Simulation summary

gas-phase reaction SbH2Br → SbH2 + Br
functional: a collision-limit estimate on PBE0-D3(BJ)
remark: not checked against measurements
log10 of an upper bound on the high-pressure rate constant in s⁻¹ (200 °C): -13.5
log10 of an upper bound on the high-pressure rate constant in s⁻¹ (300 °C): -8.4
log10 of an upper bound on the high-pressure rate constant in s⁻¹ (400 °C): -4.8

the gas-phase reaction TaO(OiPr)3 → TaO(OiPr)2 + OiPr
functional: a collision-limit estimate on r2SCAN-D4//PBE0-D3(BJ)
remark: not checked against measurements
log10 of an upper bound on the high-pressure rate constant in s⁻¹ (200 °C): -31.2
log10 of an upper bound on the high-pressure rate constant in s⁻¹ (300 °C): -22.0
log10 of an upper bound on the high-pressure rate constant in s⁻¹ (400 °C): -15.6

gas-phase reaction BMe2(OH) → BMe(OH) + Me
functional: a collision-limit estimate on ωB97M-V//PBE0-D3(BJ)
remark: not checked against measurements
log10 of an upper bound on the high-pressure rate constant in s⁻¹ (200 °C): -29.9
log10 of an upper bound on the high-pressure rate constant in s⁻¹ (300 °C): -21.5
log10 of an upper bound on the high-pressure rate constant in s⁻¹ (400 °C): -15.5

gas-phase reaction SnF → Sn + F
functional: a collision-limit estimate on ωB97M(2)//PBE0-D3(BJ)
remark: not checked against measurements; spin-orbit coupling is treated only roughly
log10 of an upper bound on the high-pressure rate constant in s⁻¹ (200 °C): -36.8
log10 of an upper bound on the high-pressure rate constant in s⁻¹ (300 °C): -27.8
log10 of an upper bound on the high-pressure rate constant in s⁻¹ (400 °C): -21.5

gas-phase reaction Sn(OtBu)4 → Sn(OtBu)3 + OtBu
functional: a collision-limit estimate on ωB97M-V//PBE0-D3(BJ)
remark: not checked against measurements
log10 of an upper bound on the high-pressure rate constant in s⁻¹ (200 °C): -15.7
log10 of an upper bound on the high-pressure rate constant in s⁻¹ (300 °C): -9.3
log10 of an upper bound on the high-pressure rate constant in s⁻¹ (400 °C): -4.8

the gas-phase reaction Ir(thd)(C2H4)2 → Ir(C2H4)2 + thd, thd: 2,2,6,6-tetramethyl-3,5-heptanedionato
functional: a collision-limit estimate on r2SCAN-D4//PBE0-D3(BJ)
remark: not checked against measurements
log10 of an upper bound on the high-pressure rate constant in s⁻¹ (200 °C): -19.4
log10 of an upper bound on the high-pressure rate constant in s⁻¹ (300 °C): -12.1
log10 of an upper bound on the high-pressure rate constant in s⁻¹ (400 °C): -7.0

gas-phase reaction WCl5(OiPr) → WCl4(OiPr) + Cl
functional: a collision-limit estimate on ωB97M(2)//PBE0-D3(BJ)
remark: not checked against measurements
log10 of an upper bound on the high-pressure rate constant in s⁻¹ (200 °C): -7.6
log10 of an upper bound on the high-pressure rate constant in s⁻¹ (300 °C): -3.4
log10 of an upper bound on the high-pressure rate constant in s⁻¹ (400 °C): -0.3

the gas-phase reaction AlHCl2 → AlCl2 + H
functional: a collision-limit estimate on PBE0-D3(BJ)
remark: not checked against measurements
log10 of an upper bound on the high-pressure rate constant in s⁻¹ (200 °C): -19.9
log10 of an upper bound on the high-pressure rate constant in s⁻¹ (300 °C): -13.5
log10 of an upper bound on the high-pressure rate constant in s⁻¹ (400 °C): -9.0

gas-phase reaction GaH2(SiH3) → GaH2 + SiH3
functional: a collision-limit estimate on PBE0-D3(BJ)
remark: not checked against measurements
log10 of an upper bound on the high-pressure rate constant in s⁻¹ (200 °C): -14.0
log10 of an upper bound on the high-pressure rate constant in s⁻¹ (300 °C): -8.6
log10 of an upper bound on the high-pressure rate constant in s⁻¹ (400 °C): -4.9

gas-phase reaction [Ag(Me-amd)]2 → 2 Ag(Me-amd), Me-amd: N,N'-dimethylacetamidinato
functional: a collision-limit estimate on PBE0-D3(BJ)
remark: not checked against measurements
log10 of an upper bound on the high-pressure rate constant in s⁻¹ (200 °C): -11.8
log10 of an upper bound on the high-pressure rate constant in s⁻¹ (300 °C): -6.1
log10 of an upper bound on the high-pressure rate constant in s⁻¹ (400 °C): -2.0

gas-phase reaction GaH2F → GaH2 + F
functional: a collision-limit estimate on ωB97M(2)//PBE0-D3(BJ)
remark: not checked against measurements
log10 of an upper bound on the high-pressure rate constant in s⁻¹ (200 °C): -44.4
log10 of an upper bound on the high-pressure rate constant in s⁻¹ (300 °C): -33.7
log10 of an upper bound on the high-pressure rate constant in s⁻¹ (400 °C): -26.2

gas-phase reaction SiMe2F2 → SiMe2F + F
functional: a collision-limit estimate on CCSD(T)//PBE0-D3(BJ)
remark: not checked against measurements
log10 of an upper bound on the high-pressure rate constant in s⁻¹ (200 °C): -57.5
log10 of an upper bound on the high-pressure rate constant in s⁻¹ (300 °C): -44.4
log10 of an upper bound on the high-pressure rate constant in s⁻¹ (400 °C): -35.1